DFT results

[r²SCAN+rVV10] MgRh2 (10-10) surface in P6_3/mmc, no. 194, 13.2 Å film: near-Fermi-level density of states (DOS, window half-width ≈ 0.2 eV) = 0.769 states/eV per atom
[DFT (r2SCAN)] Hf2Zn3 (0 0 1) surface in Cmcm, no. 63, 6.3 Å film: near-Fermi-level density of states (DOS, window half-width ≈ 0.2 eV) = 0.944 states/eV per atom
[DFT (PBEsol)] CePtSi in I41md, (100) surface, 4.1 Å film: near-Fermi-level density of states (DOS, window half-width ≈ 0.2 eV) = 2.906 states/eV per atom
[BEEF-vdW] TiPd2In (11-20) surface in P6_3/mmc, no. 194, 8.7 Å film: near-Fermi-level density of states (DOS, window half-width ≈ 0.2 eV) = 0.810 states/eV per atom